According to r²SCAN on HSE06 geometries, a substitutional Ag impurity at the Ga site (Ag$_{Ga}$) in GaAs (charge -1, spin 1/2, about C1 symmetry, nucleus: As with 4 Ga at 2.46 to 2.47 Å, 3.96 Å from the atom with the most spin) (remark: sensitive to the k-mesh; the isotropic part lacks core polarization; in a test radical the isotropic part was over 25% off the all-electron value) has an isotropic ⁷⁵As hyperfine coupling a of 29.3 MHz and an axial ⁷⁵As hyperfine coupling b (A∥ = a + 2b) of 16.7 MHz.